Q: What does DFT-HSE06 give for CsSbClF3 (I-42m)?
A: The calculated least direct gap is 4.80 eV, the calculated band gap with spin-orbit coupling is 4.59 eV and the calculated least direct gap with spin-orbit coupling is 4.59 eV.